Simulation summary

crystal; symmetry; method; ⟨m*⟩(heavier carrier)/⟨m*⟩(lighter carrier) in r2SCAN
TlCs₃F₄; Pm3̄m; derived from a calculation of effective masses (r2SCAN on HSE06's structure, without spin-orbit coupling); 1.17
ScLuK₂S₄; P2/c; derived from a calculation of effective masses (r2SCAN on HSE06's structure, without spin-orbit coupling); 1.08